Computed values

## monoclinic Pd3CuSr4 (Pm, no. 6)
LDA results
N(E) within ~0.4 eV of E_F: 0.538 states/eV per atom